Compound	Space group	Theory	Result
Ru₃PtAl₄	R-3m, rhombohedral	r²SCAN	σ_abs/V for a small spherical nanoparticle in water at λ = 400–700 nm 16 μm²/μm³; σ_abs/V for a small spherical nanoparticle in water at λ = 700–1350 nm 12 μm²/μm³
SrScSi₄	Pbam, orthorhombic	r²SCAN	nearest-neighbour Si–Si distance 2.33 angstrom; distance between the nearest scandium and silicon atoms 2.84 angstrom; distance between the nearest strontium and silicon atoms 3.26 angstrom
MgNiRh2	I-4m2	r²SCAN	avg. Bader charge (Mg) 1.60 e; avg. Bader charge (Ni) -0.23 e; avg. Bader charge (Rh) -0.68 e
ZnCrP₂O₇	P-1, triclinic	r2SCAN+U	total magnetic moment per atom 0.36 μB per atom
RbNaPuBr6	P-31c	r2SCAN+rVV10	mean atomic volume 37.3 Å³/atom
Rb3PrAc2Se6	C2/m	r2SCAN+rVV10	4p-projected electron count per Se site in the occupied bands 4.8; band center ε_4p − E_VBM of occupied Se states -1.00 eV
CaPtAuGe₂	P4/nmm, tetragonal	r²SCAN	CIELAB lightness L* 79; a* 1; CIELAB b* 6; chroma in the CIE L*a*b* colour space 6
SrAu6Zn3	P21/c	r²SCAN	mean atomic volume 18.9 Å³/atom